Simulation summary

B2GP-PLYP-D3(BJ)//ωB97X-D3(BJ) gives the splitting of a free TaClBr<sub>2</sub> molecule into neutral TaBr<sub>2</sub> and Cl fragments (remark: not checked against measurements; a ground state's spin is unsure) a bond dissociation energy at 0 K of 4.77 eV. PBE0-D3(BJ)//ωB97X-D3(BJ) gives the gas-phase dissociation Ru(tBu-dad) → Ru + tBu-dad (tBu-dad: 1,4-di-tert-butyl-1,4-diazabutadiene) (remark: not checked against measurements; a ground state's spin is unsure; an atom's spin-orbit lowering may be too small) a bond dissociation energy at 0 K of 2.39 eV. PBE0-D3(BJ)//ωB97X-D3(BJ) predicts that the splitting of a free MnO<sub>2</sub>Cl molecule into neutral MnOCl and O fragments (remark: not checked against measurements; a ground state's spin is unsure) has a bond dissociation energy at 0 K of 3.29 eV. CCSD(T)//ωB97X-D3(BJ) predicts that the gas-phase dissociation MeCN → CH2CN + H (parent molecule: acetonitrile) (remark: not checked against measurements) has a bond dissociation energy at 0 K of 4.09 eV. PBE0-D3(BJ)//ωB97X-D3(BJ) predicts that the gas-phase dissociation BMe2(OSiH3) → BMe(OSiH3) + CH3 (remark: not checked against measurements) has a bond dissociation energy at 0 K of 4.24 eV. ωB97M-V//ωB97X-D3(BJ) predicts that the splitting of a free SbFCl<sub>2</sub> molecule into neutral SbFCl and Cl fragments (remark: not checked against measurements) has a bond dissociation energy at 0 K of 3.47 eV. ωB97M-V//ωB97X-D3(BJ) gives the gas-phase dissociation Ru(CO) → Ru + CO (remark: not checked against measurements; an atom's spin-orbit lowering may be too small) a bond dissociation energy at 0 K of 1.91 eV. r2SCAN-D4//ωB97X-D3(BJ) gives the gas-phase dissociation PCl2(NHMe) → PCl(NHMe) + Cl (remark: not checked against measurements) a bond dissociation energy at 0 K of 3.47 eV. r2SCAN-D4//ωB97X-D3(BJ) gives the gas-phase dissociation SiF2(SMe) → SiF(SMe) + F (remark: not checked against measurements) a bond dissociation energy at 0 K of 4.85 eV. PBE0-D3(BJ)//ωB97X-D3(BJ) gives gas-phase TaCl<sub>4</sub>(OH) fragmentation yielding TaCl<sub>4</sub> and OH (remark: not checked against measurements) a bond dissociation energy at 0 K of 4.27 eV. r2SCAN-D4//ωB97X-D3(BJ) predicts that the splitting of a free SnCl<sub>3</sub>Br molecule into neutral SnCl<sub>3</sub> and Br fragments (remark: not checked against measurements) has a bond dissociation energy at 0 K of 2.97 eV. CCSD(T)//ωB97X-D3(BJ) predicts that gas-phase TiCl<sub>2</sub>(NH<sub>3</sub>) fragmentation yielding TiCl<sub>2</sub> and NH<sub>3</sub> (remark: not checked against measurements) has a bond dissociation energy at 0 K of 1.28 eV. PBE0-D3(BJ)//ωB97X-D3(BJ) gives gas-phase Rh(CO)<sub>2</sub> fragmentation yielding Rh(CO) and CO (remark: not checked against measurements) a bond dissociation energy at 0 K of 1.66 eV. CCSD(T)//ωB97X-D3(BJ) predicts that the splitting of a free RhBr<sub>4</sub> molecule into neutral RhBr<sub>3</sub> and Br fragments (remark: not checked against measurements; a ground state's spin is unsure) has a bond dissociation energy at 0 K of 1.62 eV. ωB97M-V//ωB97X-D3(BJ) predicts that the gas-phase dissociation MoCp(allyl)(CO) → Mo(allyl)(CO) + Cp (remark: not checked against measurements; a ground state's spin is unsure) has a bond dissociation energy at 0 K of 4.62 eV. ωB97M-V//ωB97X-D3(BJ) predicts that the gas-phase dissociation CoH(CO) → CoH + CO (remark: not checked against measurements; unsure, as CCSD(T) disagrees) has a bond dissociation energy at 0 K of 1.23 eV. ωB97M-V//ωB97X-D3(BJ) predicts that the gas-phase dissociation GaH3(NH3) → GaH2(NH3) + H (remark: not checked against measurements) has a bond dissociation energy at 0 K of 3.55 eV. ωB97M-V//ωB97X-D3(BJ) predicts that the gas-phase dissociation Rh(iPr-amd)(CO) → Rh(CO) + iPr-amd (iPr-amd: N,N'-diisopropylacetamidinato) (remark: not checked against measurements) has a bond dissociation energy at 0 K of 3.14 eV. B2GP-PLYP-D3(BJ)//ωB97X-D3(BJ) gives the gas-phase dissociation Ti(C5Me5)(OMe) → Ti(OMe) + C5Me5 (remark: not checked against measurements; a ground state's spin is unsure) a bond dissociation energy at 0 K of 4.58 eV. CCSD(T)//ωB97X-D3(BJ) predicts that the gas-phase dissociation MoF3Cl3 → MoF3Cl2 + Cl (remark: not checked against measurements; some of this molecule's thresholds have a large triples correction) has a bond dissociation energy at 0 K of 1.60 eV. r2SCAN-D4//ωB97X-D3(BJ) gives the gas-phase dissociation LaH(vinyl)2 → LaH(vinyl) + C2H3 (remark: not checked against measurements) a bond dissociation energy at 0 K of 3.11 eV. ωB97M-V//ωB97X-D3(BJ) gives gas-phase NiCl(OH) fragmentation yielding NiCl and OH (remark: not checked against measurements; an electronic state is unsure) a bond dissociation energy at 0 K of 3.64 eV. CCSD(T)//ωB97X-D3(BJ) gives the gas-phase dissociation MeSH → CH3 + SH (parent molecule: methanethiol) (remark: not checked against measurements) a bond dissociation energy at 0 K of 3.10 eV. B2GP-PLYP-D3(BJ)//ωB97X-D3(BJ) predicts that the splitting of a free NiOI molecule into neutral NiI and O fragments (remark: not checked against measurements; the double hybrid and the other functionals disagree) has a bond dissociation energy at 0 K of 2.33 eV.